Computed values

formula & system & functional & remark & bond length d(Cl-Zr) [Å] & Cl(adsorbate)-In(surface) bond distance [Å] & Δz above the uppermost heavy atom of the adsorbate-free surface [Å] \\
\hline
bare (111) slab of bixbyite-phase In2O3 & Cl atom (in Cl3Zr; bonded to Zr, and to In of the surface; one of 2 alike) of reacted ZrCl4 (split into Cl3Zr (on In and O) and Cl (on In)), at a coverage of 0.56/nm² & r2SCAN+rVV10 & other products may be lower & 2.51 & 2.75 & 1.9 \\